First-principles data

| compound | symmetry | functional | remark | mixing enthalpy with respect to I4/mmm Sn₂CdS₃ and I4/mmm Sn₂CdTe₃ [meV/atom] |
|---|---|---|---|---|
| CdSn₂TeS₂ | Cmcm, No. 63 | DFT-r2SCAN | doubtful: the cell and its end members may not have kept one structure | 58.43 |